First-principles data

HfTa₃C₄ (Pm3̄m), (100)-oriented surface by RPBE -> adsorption energy of intact H₂O (RPBE) -0.40 eV